Formula & Method & Remark & Result \\
\hline
non-crystalline hafnium tantalum oxide (Ta/(Hf+Ta) = 0.48) & r2SCAN+rVV10 & a learned potential made the glass; this method failed its lab check; its conductivities tend to be low & 600 K thermal conductivity by the Allen-Feldman (AF) method 0.955 W/m-K \\
non-crystalline zinc hafnium zirconium indium oxide (Hf/(Zn+Hf+Zr+In) = 0.24, Zr/(Zn+Hf+Zr+In) = 0.11, In/(Zn+Hf+Zr+In) = 0.09) & r2SCAN+rVV10 & a learned potential made the glass; this method failed its lab check; its conductivities tend to be low & 600 K thermal conductivity by the Allen-Feldman (AF) method 0.893 W/m-K \\
amorphous Ti37Hf32Al31 oxide & r2SCAN+rVV10 & a learned potential made the glass; this method failed its lab check; its conductivities tend to be low & 100 K thermal conductivity by the Allen-Feldman (AF) method 0.405 W/m-K; 150 K thermal conductivity by the Allen-Feldman (AF) method 0.606 W/m-K; 200 K thermal conductivity by the Allen-Feldman (AF) method 0.765 W/m-K; 250 K thermal conductivity by the Allen-Feldman (AF) method 0.883 W/m-K; 400 K thermal conductivity by the Allen-Feldman (AF) method 1.08 W/m-K; 500 K thermal conductivity by the Allen-Feldman (AF) method 1.15 W/m-K \\
non-crystalline Ge–Te–Se (43 at.% Ge, 38 at.% Te and 19 at.% Se) & r2SCAN+rVV10 & a learned potential made the glass; this method failed its lab check; its conductivities tend to be low & 100 K thermal conductivity by the Allen-Feldman (AF) method 0.148 W/m-K; 150 K thermal conductivity by the Allen-Feldman (AF) method 0.155 W/m-K; 200 K thermal conductivity by the Allen-Feldman (AF) method 0.158 W/m-K; 250 K thermal conductivity by the Allen-Feldman (AF) method 0.159 W/m-K; 400 K thermal conductivity by the Allen-Feldman (AF) method 0.161 W/m-K; 500 K thermal conductivity by the Allen-Feldman (AF) method 0.161 W/m-K \\
amorphous Zr50Bi30Pb20 oxide & r2SCAN+rVV10 & a learned potential made the glass; this method failed its lab check; its conductivities tend to be low & 600 K thermal conductivity by the Allen-Feldman (AF) method 0.661 W/m-K \\
non-crystalline AlSiON (31.6 at.% Al, 11.1 at.% Si, 32.7 at.% O and 24.6 at.% N) & r2SCAN+rVV10 & a learned potential made the glass; this method failed its lab check; its conductivities tend to be low & 100 K thermal conductivity by the Allen-Feldman (AF) method 0.531 W/m-K; 150 K thermal conductivity by the Allen-Feldman (AF) method 0.847 W/m-K; 200 K thermal conductivity by the Allen-Feldman (AF) method 1.09 W/m-K; 250 K thermal conductivity by the Allen-Feldman (AF) method 1.26 W/m-K; 400 K thermal conductivity by the Allen-Feldman (AF) method 1.56 W/m-K; 500 K thermal conductivity by the Allen-Feldman (AF) method 1.66 W/m-K \\
amorphous In61Ga29Sn10 oxide & r2SCAN+rVV10 & a learned potential made the glass; this method failed its lab check; its conductivities tend to be low & 100 K thermal conductivity by the Allen-Feldman (AF) method 0.430 W/m-K; 150 K thermal conductivity by the Allen-Feldman (AF) method 0.565 W/m-K; 200 K thermal conductivity by the Allen-Feldman (AF) method 0.658 W/m-K; 250 K thermal conductivity by the Allen-Feldman (AF) method 0.721 W/m-K; 400 K thermal conductivity by the Allen-Feldman (AF) method 0.818 W/m-K; 500 K thermal conductivity by the Allen-Feldman (AF) method 0.846 W/m-K \\
non-crystalline zirconium aluminum titanium oxide (Al/(Zr+Al+Ti) = 0.12, Ti/(Zr+Al+Ti) = 0.11) & r2SCAN+rVV10 & a learned potential made the glass; this method failed its lab check; its conductivities tend to be low & 100 K thermal conductivity by the Allen-Feldman (AF) method 0.485 W/m-K; 150 K thermal conductivity by the Allen-Feldman (AF) method 0.703 W/m-K; 200 K thermal conductivity by the Allen-Feldman (AF) method 0.861 W/m-K; 250 K thermal conductivity by the Allen-Feldman (AF) method 0.972 W/m-K; 400 K thermal conductivity by the Allen-Feldman (AF) method 1.15 W/m-K; 500 K thermal conductivity by the Allen-Feldman (AF) method 1.20 W/m-K \\
non-crystalline tantalum niobium germanium oxide (Nb/(Ta+Nb+Ge) = 0.3, Ge/(Ta+Nb+Ge) = 0.14) & r2SCAN+rVV10 & a learned potential made the glass; this method failed its lab check; its conductivities tend to be low & 600 K thermal conductivity by the Allen-Feldman (AF) method 0.830 W/m-K \\
non-crystalline As–Se–S (39 at.% As, 55 at.% Se and 6 at.% S) & r2SCAN+rVV10 & a learned potential made the glass; this method failed its lab check; its conductivities tend to be low & 600 K thermal conductivity by the Allen-Feldman (AF) method 0.157 W/m-K \\
non-crystalline SiTeSe (atomic ratio Si:Te:Se = 30:50:20) & r2SCAN+rVV10 & a learned potential made the glass; this method failed its lab check; its conductivities tend to be low & 600 K thermal conductivity by the Allen-Feldman (AF) method 0.122 W/m-K \\
amorphous Hf65Zr19Y11Ti5 oxide & r2SCAN+rVV10 & a learned potential made the glass; this method failed its lab check; its conductivities tend to be low & 600 K thermal conductivity by the Allen-Feldman (AF) method 1.02 W/m-K \\
non-crystalline titanium silicon niobium oxide (Si/(Ti+Si+Nb) = 0.33, Nb/(Ti+Si+Nb) = 0.32) & r2SCAN+rVV10 & a learned potential made the glass; this method failed its lab check; its conductivities tend to be low & 100 K thermal conductivity by the Allen-Feldman (AF) method 0.407 W/m-K; 150 K thermal conductivity by the Allen-Feldman (AF) method 0.556 W/m-K; 200 K thermal conductivity by the Allen-Feldman (AF) method 0.660 W/m-K; 250 K thermal conductivity by the Allen-Feldman (AF) method 0.736 W/m-K; 400 K thermal conductivity by the Allen-Feldman (AF) method 0.872 W/m-K; 500 K thermal conductivity by the Allen-Feldman (AF) method 0.920 W/m-K \\
amorphous Ge26Te50Se24 & r2SCAN+rVV10 & a learned potential made the glass; this method failed its lab check; its conductivities tend to be low & 600 K thermal conductivity by the Allen-Feldman (AF) method 0.126 W/m-K \\
non-crystalline lanthanum lutetium aluminum hafnium oxide (Lu/(La+Lu+Al+Hf) = 0.3, Al/(La+Lu+Al+Hf) = 0.2, Hf/(La+Lu+Al+Hf) = 0.18) & r2SCAN+rVV10 & a learned potential made the glass; this method failed its lab check; its conductivities tend to be low & 100 K thermal conductivity by the Allen-Feldman (AF) method 0.383 W/m-K; 150 K thermal conductivity by the Allen-Feldman (AF) method 0.517 W/m-K; 200 K thermal conductivity by the Allen-Feldman (AF) method 0.613 W/m-K; 250 K thermal conductivity by the Allen-Feldman (AF) method 0.681 W/m-K; 400 K thermal conductivity by the Allen-Feldman (AF) method 0.784 W/m-K; 500 K thermal conductivity by the Allen-Feldman (AF) method 0.815 W/m-K \\
non-crystalline As–Te–Se (5 at.% As, 32 at.% Te and 63 at.% Se) & r2SCAN+rVV10 & a learned potential made the glass; this method failed its lab check; its conductivities tend to be low & 100 K thermal conductivity by the Allen-Feldman (AF) method 0.133 W/m-K; 150 K thermal conductivity by the Allen-Feldman (AF) method 0.138 W/m-K; 200 K thermal conductivity by the Allen-Feldman (AF) method 0.140 W/m-K; 250 K thermal conductivity by the Allen-Feldman (AF) method 0.141 W/m-K; 400 K thermal conductivity by the Allen-Feldman (AF) method 0.142 W/m-K; 500 K thermal conductivity by the Allen-Feldman (AF) method 0.142 W/m-K \\